Computed values

Rb2Sn2O3 (space group R-3m), Bi at the Sn position (Bi_Sn), 12.5% Bi doping | B3LYP (remark: doubtful) | net spin magnetisation per cell: 0.500 μB | highest spin moment of any atom: 0.112 μB
TiAl2Br8 (space group C2/c), Si at the Al position (Si_Al), site fraction 1/8 | r²SCAN+D3(BJ) | net spin magnetisation per cell: 7 μB | highest spin moment of any atom: 1.684 μB